Computed values

Ag₂InGa (space group R3̄m, rhombohedral) / r²SCAN / colour parameter L*: 92 / redness (a*): 0.00 / b* (CIELAB color): -1 / metric chroma C*ab: 1
RhSn₃ (space group Cmce, orthorhombic) / r²SCAN / colour parameter L*: 82 / redness (a*): 0.00 / b* (CIELAB color): 1 / metric chroma C*ab: 1
Y2Pd3AlGe4 (space group P-4m2) / r²SCAN / colour parameter L*: 75 / redness (a*): 3 / b* (CIELAB color): 0.00 / metric chroma C*ab: 3
LaMg₈Pd₄ (space group I4/mmm, tetragonal) / r²SCAN / colour parameter L*: 86 / redness (a*): 0.00 / b* (CIELAB color): 12 / metric chroma C*ab: 12
ThGeTe (space group I4/mmm) / r²SCAN+rVV10 / colour parameter L*: 69 / redness (a*): -2 / b* (CIELAB color): -9 / metric chroma C*ab: 9
PtAgAu4 (space group Cmmm) / r²SCAN / colour parameter L*: 82 / redness (a*): 1 / b* (CIELAB color): 5 / metric chroma C*ab: 5
Y₄C₂O (space group Imma, orthorhombic) / r²SCAN / colour parameter L*: 62 / redness (a*): 2 / b* (CIELAB color): 3 / metric chroma C*ab: 4
Sc₃Pd₃Zn₂ (space group P6₃/mcm, hexagonal) / r²SCAN / colour parameter L*: 80 / redness (a*): 1 / b* (CIELAB color): 14 / metric chroma C*ab: 14
Sc3Pt4Sn4 (space group Immm) / r²SCAN / colour parameter L*: 75 / redness (a*): 1 / b* (CIELAB color): 0.00 / metric chroma C*ab: 1
Co2Ge (space group P4/nmm) / r²SCAN / colour parameter L*: 80 / redness (a*): 0.00 / b* (CIELAB color): 6 / metric chroma C*ab: 6
Sc2Ru12P7 (space group P-6) / r²SCAN / colour parameter L*: 78 / redness (a*): 0.00 / b* (CIELAB color): 1 / metric chroma C*ab: 1
Mo₂Al₈Si (space group C2/m, monoclinic) / r²SCAN / colour parameter L*: 77 / redness (a*): -1 / b* (CIELAB color): -2 / metric chroma C*ab: 2
Sr₃In₃Ga₂ (space group Cmcm, orthorhombic) / r²SCAN / colour parameter L*: 81 / redness (a*): -3 / b* (CIELAB color): -2 / metric chroma C*ab: 4
Ta₂CuZn (space group P4mm, tetragonal) / r²SCAN / colour parameter L*: 78 / redness (a*): 2 / b* (CIELAB color): 2 / metric chroma C*ab: 3
Sr₃Zn₂Bi₄ (space group C2/m, monoclinic) / r²SCAN+rVV10 / colour parameter L*: 72 / redness (a*): 0.00 / b* (CIELAB color): -5 / metric chroma C*ab: 5
PdSn₄Se₃ (space group Pm, monoclinic) / r²SCAN+rVV10 / colour parameter L*: 79 / redness (a*): 1 / b* (CIELAB color): 1 / metric chroma C*ab: 2
Hf₄Zr₃N₈ (space group C2/m, monoclinic) / r²SCAN / colour parameter L*: 69 / redness (a*): 22 / b* (CIELAB color): 46 / metric chroma C*ab: 51
Sc₆IrAg₅ (space group Cmmm, orthorhombic) / r²SCAN / colour parameter L*: 69 / redness (a*): 10 / b* (CIELAB color): 9 / metric chroma C*ab: 13
Y2SbO2 (space group I4/mmm) / r²SCAN / colour parameter L*: 67 / redness (a*): 30 / b* (CIELAB color): 41 / metric chroma C*ab: 51
BaCaAg₂Bi₂ (space group P3̄m1, trigonal) / r²SCAN+rVV10 / colour parameter L*: 77 / redness (a*): -1 / b* (CIELAB color): 1 / metric chroma C*ab: 1
BaLaZn2Si2 (space group P-3m1) / r²SCAN / colour parameter L*: 70 / redness (a*): 7 / b* (CIELAB color): 2 / metric chroma C*ab: 7
Zr₃Ir₂AuZn₃ (space group P6̄2m, hexagonal) / r²SCAN / colour parameter L*: 79 / redness (a*): -3 / b* (CIELAB color): 1 / metric chroma C*ab: 3
YRhAg (space group P63/mmc) / r²SCAN / colour parameter L*: 80 / redness (a*): 0.00 / b* (CIELAB color): 0.00 / metric chroma C*ab: 0.00
Ba₄Bi₃FeO₁₂ (space group Im3̄m, cubic) / r²SCAN+U / colour parameter L*: 52 / redness (a*): -1 / b* (CIELAB color): -2 / metric chroma C*ab: 2